Simulation summary

cubic diamond (carbon), substitutional W atom, charge -1, spin 1/2, about D2d symmetry, nucleus: C with 4 C at 1.50 to 1.56 Å, 2.58 Å from the atom with the most spin, mean of 4 alike
functional: DFT-HSE06
principal ¹³C hyperfine coupling constant of smallest magnitude: 53.4 MHz
A(¹³C) principal value (second largest in magnitude): 53.5 MHz
principal ¹³C hyperfine coupling constant of largest magnitude: 60.3 MHz
core-polarization contribution to the ¹³C isotropic hyperfine coupling constant: -0.97 MHz